DFT results

Q: What does LDA give for calcium palladium oxide (CaPdO3) in P6322?
A: The ΔE_f is -1.79 eV/atom.

Task: estimate the r²SCAN+rVV10+SOC result for CuGaTeS in Cc.
Answer: mean atomic volume 22.3 Å3/atom

Q: What does PBEsol give for GaSiP in R3m?
A: The calculated E_gap is 0.90 eV.

Task: estimate the PBEsol result for MoRu4Co intermetallic in R3 ((0001) plane strained biaxially by -0.8%) (remark: without LO-TO splitting).
Answer: ω_max(Γ) 251 cm^-1